non-crystalline In2O3, O atom (bonded to 3 In; 3.81 Å from the defect) at interstitial H (charge +1; as a hydroxyl; nearest metals In at 2.7 Å, In at 2.8 Å, In at 3.1 Å, In at 3.2 Å and In at 3.2 Å)
functional: LAK on r²SCAN geometries
remark: such values missed their lab check; a learned potential made the glass; includes a lasting rearrangement of the glass
C_Q (e²qQ/h) of ¹⁷O: 4.99 MHz